BaMoFeP2 [I-4m2] was studied in SevenNet-l3i5 (machine-learned potential), where its C<sub>44</sub> equals 27.40 GPa, its Poisson's ratio ν<sub>H</sub> in the Hill approximation equals 0.328, its speed of sound (longitudinal, polycrystalline) equals 4.301 km s⁻¹, its polycrystalline shear wave velocity equals 2.177 km s⁻¹ and its elastic-constant Debye temperature T<sub>D</sub> equals 265.5 K. SnPb<sub>4</sub>Te<sub>5</sub> [#139] was studied in MACE-MPA-0 (machine-learned potential), where its C<sub>44</sub> equals 12.34 GPa, its Poisson's ratio ν<sub>H</sub> in the Hill approximation equals 0.273, its speed of sound (longitudinal, polycrystalline) equals 2.945 km s⁻¹, its polycrystalline shear wave velocity equals 1.645 km s⁻¹ and its elastic-constant Debye temperature T<sub>D</sub> equals 166.9 K. LuLiSe<sub>2</sub> [#166] was studied in HSE06 hybrid DFT, where its C<sub>44</sub> equals 20.10 GPa, its Poisson's ratio ν<sub>H</sub> in the Hill approximation equals 0.238, its speed of sound (longitudinal, polycrystalline) equals 3.625 km s⁻¹, its polycrystalline shear wave velocity equals 2.126 km s⁻¹ and its elastic-constant Debye temperature T<sub>D</sub> equals 249.6 K. Ni<sub>3</sub>PtCo [#160] was studied in EAM (force field), where its C<sub>44</sub> equals 58.18 GPa, its Poisson's ratio ν<sub>H</sub> in the Hill approximation equals 0.343, its speed of sound (longitudinal, polycrystalline) equals 4.658 km s⁻¹, its polycrystalline shear wave velocity equals 2.280 km s⁻¹ and its elastic-constant Debye temperature T<sub>D</sub> equals 335.9 K. Pt<sub>2</sub>RuSc<sub>3</sub> [#164] was studied in PET-OMAD-S (machine-learned potential) (remark: doubtful: the cell is unstable against strain in DFT), where its C<sub>44</sub> equals 24.50 GPa, its Poisson's ratio ν<sub>H</sub> in the Hill approximation equals 0.427, its speed of sound (longitudinal, polycrystalline) equals 4.069 km s⁻¹, its polycrystalline shear wave velocity equals 1.454 km s⁻¹ and its elastic-constant Debye temperature T<sub>D</sub> equals 192.4 K. Within MACE-MPA-0 (machine-learned potential), AlNi<sub>2</sub>Mo [#123] is found to have a C<sub>44</sub> of 135.5 GPa, a Poisson's ratio ν<sub>H</sub> in the Hill approximation of 0.314, a speed of sound (longitudinal, polycrystalline) of 6.394 km s⁻¹, a polycrystalline shear wave velocity of 3.328 km s⁻¹ and an elastic-constant Debye temperature T<sub>D</sub> of 477.6 K. Within EAM (force field), TaTi<sub>2</sub> [#191] is found to have a C<sub>44</sub> of 14.99 GPa, a Poisson's ratio ν<sub>H</sub> in the Hill approximation of 0.375, a speed of sound (longitudinal, polycrystalline) of 4.406 km s⁻¹, a polycrystalline shear wave velocity of 1.972 km s⁻¹ and an elastic-constant Debye temperature T<sub>D</sub> of 252.2 K. Mg<sub>3</sub>Ge<sub>2</sub> [#96] was studied in MACE-MPA-0 (machine-learned potential) (remark: doubtful: it relaxed to a cell whose proportions differ from the given one's by over 8%), where its C<sub>44</sub> equals 18.75 GPa and its Poisson's ratio ν<sub>H</sub> in the Hill approximation equals 0.409. Within r2SCAN meta-GGA, Fe4PtPd [F-43m] is found to have a C<sub>44</sub> of 115.6 GPa, a maximum atom-resolved spin moment of 2.918 μB and a Poisson's ratio ν<sub>H</sub> in the Hill approximation of 0.296. Ni<sub>4</sub>PtSc<sub>5</sub> [#123] was studied in MACE-MPA-0 (machine-learned potential), where its C<sub>44</sub> equals 42.42 GPa, its Poisson's ratio ν<sub>H</sub> in the Hill approximation equals 0.325, its speed of sound (longitudinal, polycrystalline) equals 5.092 km s⁻¹, its polycrystalline shear wave velocity equals 2.590 km s⁻¹ and its elastic-constant Debye temperature T<sub>D</sub> equals 340.3 K. Within MACE-MPA-0 (machine-learned potential), CuNiCo [#99] is found to have a C<sub>44</sub> of 120.0 GPa, a Poisson's ratio ν<sub>H</sub> in the Hill approximation of 0.305, a speed of sound (longitudinal, polycrystalline) of 5.734 km s⁻¹, a polycrystalline shear wave velocity of 3.039 km s⁻¹ and an elastic-constant Debye temperature T<sub>D</sub> of 450.7 K. In4AlAs5 [I-4] was studied in DFT (PBEsol), where its C<sub>44</sub> equals 37.78 GPa, its Poisson's ratio ν<sub>H</sub> in the Hill approximation equals 0.290, its Vickers hardness (empirical model) equals 4.310 GPa, its speed of sound (longitudinal, polycrystalline) equals 4.266 km s⁻¹, its polycrystalline shear wave velocity equals 2.320 km s⁻¹ and its elastic-constant Debye temperature T<sub>D</sub> equals 257.0 K. NiBaSi [#129] was studied in MACE-MPA-0 (machine-learned potential), where its C<sub>44</sub> equals 10.46 GPa, its Poisson's ratio ν<sub>H</sub> in the Hill approximation equals 0.249, its speed of sound (longitudinal, polycrystalline) equals 3.411 km s⁻¹, its polycrystalline shear wave velocity equals 1.972 km s⁻¹ and its elastic-constant Debye temperature T<sub>D</sub> equals 214.4 K. Within EAM (force field), Cu<sub>3</sub>Ag<sub>5</sub> [#160] is found to have a C<sub>44</sub> of 31.73 GPa, a Poisson's ratio ν<sub>H</sub> in the Hill approximation of 0.354, a speed of sound (longitudinal, polycrystalline) of 4.299 km s⁻¹, a polycrystalline shear wave velocity of 2.043 km s⁻¹ and an elastic-constant Debye temperature T<sub>D</sub> of 276.1 K. Within MACE-MPA-0 (machine-learned potential), MoTaAs<sub>2</sub> [#164] is found to have a C<sub>44</sub> of 166.7 GPa, a Poisson's ratio ν<sub>H</sub> in the Hill approximation of 0.264, a speed of sound (longitudinal, polycrystalline) of 5.448 km s⁻¹, a polycrystalline shear wave velocity of 3.083 km s⁻¹ and an elastic-constant Debye temperature T<sub>D</sub> of 399.8 K. Within SevenNet-l3i5 (machine-learned potential), Ni<sub>2</sub>FeAlC [#123] is found to have a C<sub>44</sub> of 44.47 GPa, a Poisson's ratio ν<sub>H</sub> in the Hill approximation of 0.353, a speed of sound (longitudinal, polycrystalline) of 6.989 km s⁻¹, a polycrystalline shear wave velocity of 3.329 km s⁻¹ and an elastic-constant Debye temperature T<sub>D</sub> of 505.8 K.